HSE06 predicts that TiNbP2 (No. 160) (on the lattice of ScNbP2) has a calculated VBM–CBM gap of 0.0 eV.